Task: estimate the PBEsol result for a (100) slab of Zn3STe2 [Imm2] (12.4 Å film).
Answer: surface energy 0.3 J/m2

Task: estimate the r²SCAN result for Si substituting for N in ZnN2O6 [Pa-3] (1 in 8).
Answer: net spin moment of the cell 1 μB and largest spin moment on one atom 0.157 μB

Q: What does PBEsol give for Mg2HgZnSe4 [I-4]?
A: The transverse speed of sound in a polycrystal is 1.831 km/s, the elastic Debye temperature is 207.5 K and the hole mass (harmonic mean over directions) is 0.310 m_e.

Q: What does r²SCAN give for CdZn7S8 [Pm]?
A: The lattice constant a is 6.674 Å, the lattice constant b is 3.841 Å and the lattice constant c is 12.64 Å.